Calculated properties

Formula; Space group; Case; Theory; Remark; Lattice thermal conductivity at 300 K (1e17 defects/cm³) [W/(m K)]; Lattice thermal conductivity at 300 K (1e18 defects/cm³) [W/(m K)]; Lattice thermal conductivity at 300 K (1e19 defects/cm³) [W/(m K)]; Lattice thermal conductivity at 300 K (1e20 defects/cm³) [W/(m K)]; Lattice thermal conductivity at 300 K (1e21 defects/cm³) [W/(m K)]
monoclinic ZrO₂; P2₁/c, monoclinic; O-site H (HO), threefold O site, charge -1, no free-carrier scattering, averaged over directions; PBEsol (partly with r2SCAN force constants) + T-matrix and Boltzmann transport; "the same calculation in r2SCAN missed its lab check on dopants that give free carriers; the defect's scattering is probably a little low; the change in the bonds probably reaches beyond the atoms calculated; the host's anharmonic force constants fit less well than usual; rough, as an atom is too loosely held to be harmonic; sensitive to a small gap between the defect's levels"; 10.7; 10.7; 10.5; 9.07; 5.36